DFT results

formula & system & method & mean bond length from Ba to the ligand's carboxyl O [Å] & mean bond length from Ba to water [Å] & number of hydrogen bonds donated to the outer waters & number of hydrogen bonds accepted from the outer waters \\
\hline
[Ba(C$_2$O$_4$)(H$_2$O)$_8$] in aqueous solution & tricapped trigonal prismatic, singlet, ligand bound by 1 carboxyl O; ligand, in any protonation state: oxalate & B3LYP-D4/C-PCM with 12 explicit outer waters & 2.846 & 2.895 & 12 & 9 \\